Simulation summary

Q: What does GGA-PBEsol give for Ta2GaB (No. 8)?
A: The average volume per atom is 15 A^3/atom.

Task: estimate the HSE result for Ru2PtNi (No. 25).
Answer: density of states within about 0.2 eV of the Fermi energy 0.711 states/eV per atom and Fermi-surface average of vF 5.044 10⁵ m/s